* GaN, complex of calcium incorporated on the gallium sublattice and scandium incorporated on the gallium sublattice, charge +1, spin 1, about Cs symmetry, nucleus: Ga with 4 N at 1.93 to 1.96 Å, 1.96 Å from the atom with the most spin, mean of 2 alike: HSE06 ⁶⁹Ga quadrupole coupling constant 22.6 MHz, asymmetry parameter of the electric-field-gradient (EFG) tensor 0.16, local spin population from Voronoi analysis -0.008 electrons, s-orbital spin population in the atom's PAW sphere -0.006 electrons, p-orbital spin population in the atom's PAW sphere -0.012 electrons, d contribution to the site's PAW-sphere spin magnetisation 0.009 electrons
* monoclinic Ga2O3, complex of chlorine incorporated on the oxygen sublattice and nitrogen incorporated on the oxygen sublattice, charge +1, spin 1/2, on the O site with 3 Ga at a mean 1.91 Å and the O site with 3 Ga at a mean 1.87 Å, about C1 symmetry, nucleus: Ga with 3 O at 1.83 to 1.86 Å and 1 N at 1.89 Å, 1.89 Å from the atom with the most spin: PBEsol on HSE06 geometries ⁶⁹Ga quadrupole coupling constant 15.5 MHz, local spin population from Voronoi analysis 0.001 electrons